Computed values

Formula & Symmetry & Theory & Remark & Energy relative to the composition-weighted average of B3As2Sb and B3P2Sb in their Imm2 forms [meV atom⁻¹] \\
\hline
B3AsPSb & Cm & r2SCAN+D3(BJ)-ATM & doubtful: it includes the strain energy of another functional's geometry & 3.160 \\
B6AsP3Sb2 & P1 & optB86b-vdW & doubtful: it includes the strain energy of another functional's geometry & 3.189 \\